dissociation of adsorbed BH2 into adsorbed BH and H on Rh(211) by optB88-vdW//rev-vdW-DF2 (remark: not checked against measurements) -> ΔE of reaction with adsorbates at infinite separation -0.31 eV
reaction of adsorbed TaBr5 with adsorbed Al to form adsorbed TaBr4 and adsorbed AlBr on the Al-terminated (110) facet of Al3Ta by r2SCAN+rVV10//rev-vdW-DF2 (remark: this method puts whole depositions too far uphill; the surface itself rearranges) -> ΔE of reaction with adsorbates at infinite separation -0.72 eV
slab of Si(110) whose top-layer atoms are each capped with one H, etch step F2(g) → F (on a further H) + F (on the site's own Si), with the surface's Si-Si (the named bond) and Si-H parted, which frees HF (the first reaction of F2 near the Si-Si back bond of (*Si)(*SiH)2SiF), in-plane cell area of 1.25 nm² by HSE06-D3(BJ)//r2SCAN+rVV10 with a ωB97M-V cluster correction (remark: not checked against measurements) -> ΔE_rxn from isolated reactants to product -6.06 eV
amorphous HfO2 with 6.7 OH per nm², reaction Hf(NMe2)4 → HfC8H24N4(H)* (in which the surface's O-H bond parts, with what it took from the surface in brackets; Hf(NMe2)4 = tetrakis(dimethylamido)hafnium) at a full inhibitor layer of benzenethiol (bound by PhSH + OH* → C6H5S* + H2O; 4.2 per nm²), less one molecule per cell,, 1.19 nm² cell by HSE06-D3(BJ)//r2SCAN+rVV10 (remark: not checked against measurements; one patch of a glass that a learned potential made) -> reaction energy to the adsorbed products, relative to the separated reactants -1.66 eV